compound	space group	case	method	lowest optical phonon at the zone centre (negative if imaginary) [cm⁻¹]
Pb4SSe3	R-3m	-	DFT (r2SCAN)	27.51
beryllium selenide	No. 129	uniaxial [100] strain of +1%	PET-OMAD-S+D3(BJ) (machine-learned potential)	134.8